{"formula": "CaCoRuGe₂", "sg": "I4̄m2, No. 119", "xc": "MACE-MPA-0 (machine-learned potential)", "remark": "without LO-TO splitting", "ω_max(Γ) [cm^-1]": 259}
{"formula": "Sc₅PdSn₄", "sg": "P4/mmm, No. 123", "xc": "PBEsol", "remark": "without LO-TO splitting", "ω_max(Γ) [cm^-1]": 235}
{"formula": "C15 ZrCo₂", "sg": "Fd3̄m, No. 227", "xc": "MACE-MPA-0 (machine-learned potential)", "remark": "without LO-TO splitting", "ω_max(Γ) [cm^-1]": 278}
{"formula": "Zn₂N", "sg": "P4₂/mnm, No. 136", "xc": "BLYP", "remark": "without LO-TO splitting", "ω_max(Γ) [cm^-1]": 368}
{"formula": "HfSiSe", "sg": "P4/nmm", "xc": "PBEsol", "remark": "without LO-TO splitting", "ω_max(Γ) [cm^-1]": 334}
{"formula": "W8SiC3", "sg": "R-3m", "xc": "SevenNet-l3i5 (machine-learned potential)", "remark": "without LO-TO splitting", "ω_max(Γ) [cm^-1]": 681}
{"formula": "TiV5Mo2", "sg": "I4/mmm", "xc": "PBEsol", "remark": "without LO-TO splitting", "ω_max(Γ) [cm^-1]": 286}
{"formula": "Sc₂GaAlN₄", "sg": "P4mm, No. 99", "xc": "PET-OMat-S (machine-learned potential)", "remark": "without LO-TO splitting", "ω_max(Γ) [cm^-1]": 735}